DFT results

## polar orthorhombic (Pca21) HfO2 with Cr on 6.25% of the cation sites and compensating vacancies on 1.56% of the O sites, stress-free, one quasi-random Hf30Cr2O63 cell
r²SCAN+rVV10 results
volume/cation: 32.90 Å^3
mean polar off-site displacement of the anion sublattice from fluorite: 0.265 Å
overall spin moment of the cell obtained from a parallel-spin initial guess: 6 μB

## aqueous oxidation of the Ge-Ge bond of GeH2(GeH3)-GeH3 (a cluster model of germanium) by peracetic acid with HF, 3 further explicit waters, etchant at 1 mol/L, its parts already together, one-step oxidation
ωB97M-V/C-PCM//B3LYP-D4 results
remark: this method missed its lab check
relative Gibbs energy of the pre-reactive complex (25 °C, separated reactants as zero): 44.0 kJ/mol
G(product complex) − G(separated reactants) at 25 °C: -333.0 kJ/mol